DFT results

According to HSE06, Hf-site Ti in HfO2 (hafnium(IV) oxide) (No. 29) (charge -1, spin 1/2, about C1 symmetry, nucleus: O with 3 Hf at 2.09 to 2.20 Å and 1 Ti at 2.18 Å, 2.18 Å from the atom with the most spin) (remark: the electron may be partly the host's own) has an a_iso(¹⁷O) of 1.82 MHz, an A_dip(¹⁷O) (A∥ = A_iso + 2A_dip) of -2.04 MHz, a ¹⁷O nuclear quadrupole coupling e²Qq/h of -1.54 MHz, an asymmetry parameter η of 0.49, a Voronoi spin population of the atom of 0.013 electrons and a spin-up minus spin-down p occupation in the atom's PAW sphere of 0.001 electrons.

At the r²SCAN on HSE06 geometries level, Zr-site Os in m-zirconium(IV) oxide (charge -3, spin 1/2, about C1 symmetry, nucleus: O with 1 Os at 2.08 Å and 3 Zr at 2.11 to 2.23 Å, 2.08 Å from the atom with the most spin) (remark: this charge is never the stable one; in a test radical the isotropic part was over 25% off the all-electron value) shows an a_iso(¹⁷O) of -0.59 MHz and an A_dip(¹⁷O) (A∥ = A_iso + 2A_dip) of -2.88 MHz.

At the HSE06 level, a pair made of an O interstitial and Al-site La in α-aluminum(III) oxide (charge +2, spin 1, about C1 symmetry, nucleus: O with 3 Al at 1.85 to 1.95 Å and 1 La at 2.54 Å, 6.03 Å from the atom with the most spin) shows an a_iso(¹⁷O) of -7.66 MHz, an A_dip(¹⁷O) (A∥ = A_iso + 2A_dip) of -4.80 MHz, a ¹⁷O nuclear quadrupole coupling e²Qq/h of 2.41 MHz, an asymmetry parameter η of 0.89, a Voronoi spin population of the atom of 0.059 electrons and a s-orbital spin population in the atom's PAW sphere of 0.002 electrons.